formula  system  method  remark  result
P(CH3)3 adsorbed on Al/Cu-terminated η2-CuAl (001) (b < c < a axis convention)  -  detailed balance with unit sticking on r²SCAN+rVV10//rev-vdW-DF2  the same calculation in rev-vdW-DF2 missed its lab check on binding energies  log10 k_des (s⁻¹) at 200 °C 1.0; log10 k_des (s⁻¹) at 300 °C 3.6; log10 k_des (s⁻¹) at 400 °C 5.4
AlH2(Me-amd) adsorbed on Al-terminated RuAl(100)  Me-amd: N,N'-dimethylacetamidinate  detailed balance with unit sticking on optB88-vdW//rev-vdW-DF2  the same calculation in rev-vdW-DF2 missed its lab check on binding energies  log10 k_des (s⁻¹) at 300 °C -1.4; log10 k_des (s⁻¹) at 400 °C 1.7